- Ba2MgH6 [P-3m1]: PBEsol formation energy from the elements -0.5 eV atom⁻¹